WC predicts that YGdAl4 intermetallic in F-43m has an electronic density of states near the Fermi level (within about 0.2 eV) of 0.579 states/eV per atom, a spin polarisation near the Fermi level of -21.66 % and a largest single-site spin moment (m_max) of 7.121 Bohr magnetons.